Computed values

## WSr3O6 (R-3, No. 148), H interstitial
r²SCAN with HSE06 band edges results
FWHM at 300 K of the luminescence from hole capture by a centre of charge 0: 0.68 eV

## YSiSe3 (P21/c, No. 14), Si-site vacancy, growth conditions giving the lowest defect formation energy
r²SCAN with HSE06 band edges results
remark: further charges may be stable
formation energy at the VBM for charge state +2: 2.40 eV
formation energy at the VBM for charge state +1: 1.69 eV
formation energy at the VBM for charge state 0: 2.05 eV
formation energy at the VBM for charge state -1: 3.29 eV
formation energy at the VBM for charge state -2: 4.23 eV
formation energy at the VBM for charge state -3: 6.58 eV